HSE06 hybrid DFT gives a Mn–N defect pair (Mn_Ga–Nᵢ) in α-GaN (charge -1, spin 2, about Cs symmetry, nucleus: Ga with 5 N at 1.93 to 2.03 Å, 3.16 Å from the atom with the most spin) (remark: the isotropic part lacks core polarization) a ⁶⁹Ga isotropic hyperfine coupling of 21.3 MHz and an axial hyperfine coupling constant b of ⁶⁹Ga (with A∥ = a + 2b) of 1.32 MHz. r2SCAN on HSE06 geometries gives a substitutional Ag impurity at the Ga site (Ag_Ga) in β-Ga₂O₃ (charge +1, spin 1/2, on the Ga site with 6 O at a mean 2.00 Å, about C1 symmetry, nucleus: Ga with 6 O at 1.93 to 2.04 Å, 4.97 Å from the atom with the most spin) (remark: the isotropic part lacks core polarization; in a test radical the isotropic part was over 25% off the all-electron value) a ⁶⁹Ga isotropic hyperfine coupling of -22.3 MHz and an axial hyperfine coupling constant b of ⁶⁹Ga (with A∥ = a + 2b) of 0.60 MHz.